compound & symmetry & theory & magnetic moment per atom [μ_B/atom] \\
\hline
Au5VO4 & I-4 & r2SCAN+U & 0.00 \\
Ca$_{2}$Cu$_{2}$Si & C2/c, #15 & DFT (r2SCAN) & 0.00 \\